According to DFT (PBEsol), a neutral V(Br) center in rock-salt AgBr (Fm-3m) (32-site supercell, μ_Br at the Br-rich limit) has an E_f of 1.46 eV. At the DFT-LDA level, a neutral Se vacancy (site 1 of 3) in InGaSeTe (P3m1) (36-atom cell, from the pure elements) (remark: doubtful: it includes the strain energy of another functional's geometry) shows an E_f of 2.54 eV. At the hybrid DFT (HSE06) level, a neutral Sn(Pd) center in Pt6PdSn (P4/mmm) (32-atom cell, μi = μi(pure element)) (remark: doubtful: it includes the strain energy of another functional's geometry) shows an E_f of -1.64 eV. According to hybrid DFT (HSE06), a neutral Si vacancy (3-fold site) in YAlSi2 (P-3m1) (32-atom cell, from the pure elements) (remark: doubtful: it includes the strain energy of another functional's geometry) has an E_f of -0.31 eV. According to DFT (r2SCAN), a neutral Cu-on-Yb antisite in YbCu2 (P63/mmc) (36-atom cell, Yb-rich) has an E_f of 1.19 eV. At the rev-vdW-DF2 level, a neutral V(As) center in Ga2AlBAs4 (P-42m) (64-atom cell, μi = μi(pure element)) (remark: doubtful: it includes the strain energy of another functional's geometry) shows an E_f of 2.19 eV. At the DFT (r2SCAN) level, a neutral K(i) center in K8Na3Tl13 (R-3m) (24-atom cell, μi = μi(pure element)) shows an E_f of 0.92 eV. At the r2SCAN+rVV10+SOC level, a neutral Y(Sr) center in SrLaY2Co (P4/mmm) (30-atom cell, μi = μi(pure element)) (remark: doubtful: it includes the strain energy of another functional's geometry) shows an E_f of 0.09 eV. At the DFT (PBEsol) level, a neutral V(Si) center (10-fold site) in Zr4NiSi4 (C2/m) (27-atom cell, μi = μi(pure element)) shows an E_f of 3.45 eV. According to MACE-MPA-0 (machine-learned potential), a neutral V(Te) center (site 7 of 7) in ScGeSb3Te7 (P3m1) (36-atom cell, μi = μi(pure element)) (remark: doubtful: it includes the strain energy of another functional's geometry) has an E_f of 1.19 eV. According to DFT (PBEsol), a neutral V(O) center (site 1 of 2) in CdO (P63mc) (32-site supercell, μ_O at the O-rich limit) has an E_f of 2.43 eV. At the DFT (PBEsol) level, a neutral V(Ba) center in Ba2Pd6AlB (C2/m) (30-atom cell, μi = μi(pure element)) shows an E_f of 3.35 eV.